Simulation summary

Formula, Symmetry, Theory, Calculated electronic band gap [eV]
Cd2HfZrN4, P2/m, HISS+SOC, 3.30